Calculated properties

The recoil ejection of Cl from the surface of H-terminated Si(100)-(2×1) (one H per dimer atom) after addition of 0.8 HCl per nm² (topmost Cl, bonded to 1 surface Si atom, initial velocity along the outward normal, 1.18 nm² supercell, T = 0 K) was studied in r2SCAN+rVV10 on r2SCAN geometries (remark: the same calculation in r2SCAN missed its lab check on differences between elements' cohesive energies), where its vertical dissociation energy for removing a neutral chlorine atom at fixed geometry equals 4.23 eV.
Within HSE06 on r2SCAN geometries, the recoil ejection of O from the surface of α-cristobalite SiO2(101) with 4.9 single silanols per nm² (kick along the outward normal to the O atom, which has 2 O-Si bonds to the surface and lies 1.50 Å below the highest atom, 1.63 nm² cell at 0 K) (remark: not checked against measurements) is found to have a vertical dissociation energy for removing a neutral oxygen atom at fixed geometry of 9.33 eV.
The recoil ejection of GeCl from the surface of Si0.5Ge0.5(100)-(2×1), with one Cl on each dimer atom (kick 25° from the outward normal at a random open azimuth to the group GeCl as a whole, which has 2 Ge-Ge and 1 Ge-Si bonds to the surface and whose Ge lies 2.05 Å below the highest atom, 1.22 nm² cell at 0 K) was studied in RPBE on r2SCAN geometries (remark: not checked against measurements), where its energy cost of removing a neutral GeCl group with both fragment and surface held rigid equals 4.05 eV.
Within RPBE on r2SCAN geometries, the recoil ejection of Al from the surface of bare α-Al2O3(0001) (momentum imparted along the outward normal to the topmost atom, Al, held to the surface by 3 Al-O bonds, 1.37 nm² surface cell at 0 K) (remark: not checked against measurements) is found to have a vertical dissociation energy for removing a neutral aluminum atom at fixed geometry of 13.05 eV.
Within RPBE on r2SCAN geometries, the recoil ejection of Cl from the surface of initially clean Ru(0001) surface with Cl at a coverage of 11.9 × 10¹⁴ cm⁻² (topmost Cl, bonded to 1 surface Ru atom, initial velocity along the outward normal, 0.76 nm² supercell, T = 0 K) (remark: the same calculation in r2SCAN missed its lab check on differences between elements' cohesive energies) is found to have a vertical dissociation energy for removing a neutral chlorine atom at fixed geometry of 2.27 eV.
Within RPBE on r2SCAN geometries, the recoil ejection of NH2 from the surface of β-Si3N4(0001) covered with NH2 (6.0 nm⁻²) and NH (6.0 nm⁻²) (T = 0 K, supercell area 1.50 nm², outward normal recoil of the whole NH2 species, with its N atom 0.86 Å deeper than the topmost atom and 1 N–Si bond to the surface) (remark: not checked against measurements) is found to have an energy cost of removing a neutral NH2 group with both fragment and surface held rigid of 4.37 eV.
The recoil ejection of O from the surface of rearranged form of bare monoclinic HfO2(001) (kick 25° from the outward normal at a random open azimuth to the O atom, which has 2 O-Hf bonds to the surface and is outermost, 1.06 nm² cell at 0 K) was studied in HSE06 on r2SCAN geometries (remark: not checked against measurements), where its vertical dissociation energy for removing a neutral oxygen atom at fixed geometry equals 9.38 eV.
The recoil ejection of S from the surface of monolayer of MoS2 (kick 50° from the outward normal at a random open azimuth to the S atom, which has 3 S-Mo bonds to the surface and is outermost, 1.40 nm² cell at 0 K) was studied in PBEsol on r2SCAN geometries (remark: not checked against measurements), where its vertical dissociation energy for removing a neutral sulfur atom at fixed geometry equals 6.65 eV.
Within PBEsol on r2SCAN geometries, the recoil ejection of Cl from the surface of initially clean W(110) surface with Cl at a coverage of 4.7 × 10¹⁴ cm⁻² (momentum imparted along the outward normal to the topmost atom, Cl, held to the surface by 3 Cl-W bonds, 0.85 nm² surface cell at 0 K) (remark: the same calculation in r2SCAN missed its lab check on differences between elements' cohesive energies) is found to have a vertical dissociation energy for removing a neutral chlorine atom at fixed geometry of 4.59 eV.